{"compound": "Al4PAs2Sb", "space_group": "Cm", "method": "PBE", "remark": "doubtful", "me* [m_0]": 0.34}
{"compound": "PdNi", "space_group": "P-3m1, no. 164", "method": "PBEsol", "total magnetic moment per atom [μB/atom]": 0.50}
{"compound": "ScB3N4", "space_group": "Imm2", "system": "at 3 GPa", "method": "LDA", "atomic volume [Å^3/atom]": 9.2}
{"compound": "Sc3BiO6", "space_group": "R-3", "system": "R3 order with 12% unlike pairs", "method": "PBEsol", "formation energy [eV/atom]": -3.00}
{"compound": "NiSi2", "space_group": "I4/mcm, no. 140", "method": "PBEsol", "unit-cell parameter a [Å]": 5.508, "unit-cell edge length c [Å]": 4.844, "density [g/cm^3]": 5.192, "mean distance to the closest neighbouring atom [Å]": 2.409, "shortest Ni–X distance (X in the first shell) [Å]": 2.409, "d_max from Ni to its first coordination shell [Å]": 2.422, "measured": "NiSi2 (Fm-3m): density = 4.83 g/cm³"}
{"compound": "LuVO3", "space_group": "Pm-3m, no. 221", "system": "on the lattice of PrVO3", "method": "PBEsol+U", "density of electronic states g(E) within roughly 0.2 eV on either side of the Fermi level [states/eV per atom]": 0.581}
{"compound": "AlGe2TaO6", "space_group": "Fm-3m, no. 225", "system": "at 2.5 GPa", "method": "PBE", "remark": "doubtful", "reciprocal of the direction-averaged inverse hole effective mass [m_0]": 0.415}
{"compound": "ordered ZnS0.5Se0.5", "space_group": "Cm, no. 8", "method": "revPBE+D3(BJ)", "atomic volume [Å^3/atom]": 20.7}
{"compound": "rocksalt HfC", "space_group": "Fm-3m, no. 225", "method": "r2SCAN", "compression modulus [GPa]": 253, "measured": "bulk modulus = 241 GPa (298 K)"}
{"compound": "MgZn2S2Se", "space_group": "P3m1, no. 156", "system": "at 3 GPa", "method": "PBE", "relative volume variation [%]": -4.427}
{"compound": "Hg2Cd2O3S", "space_group": "P4/mmm", "method": "PBEsol", "density of electronic states g(E) within roughly 0.2 eV on either side of the Fermi level [states/eV per atom]": 0.152}
{"compound": "CoNiSi4", "space_group": "R-3m, no. 166", "method": "optB86b-vdW", "density of electronic states g(E) within roughly 0.2 eV on either side of the Fermi level [states/eV per atom]": 0.179}